Computed values

r2SCAN gives the Mo₂Zn₃O₉(101) surface (P2₁/m, #11) a valence band maximum below the vacuum level of 6.92 eV.
r2SCAN gives the TaCu₃Se₂S₂(010) surface (Pmn2₁, #31) a valence band maximum below the vacuum level of 5.33 eV.